First-principles data

With DFT (r2SCAN), we obtain for substitutional C on Si sites at the (011) twin boundary of MnP-type NiSi (substituting for Si 0.9 Å from the boundary plane, one solute atom per 0.66 nm²) (remark: not checked against measurements) an impurity segregation energy with respect to a substitutional lattice site in bulk NiSi (negative if bound) of 0.06 eV.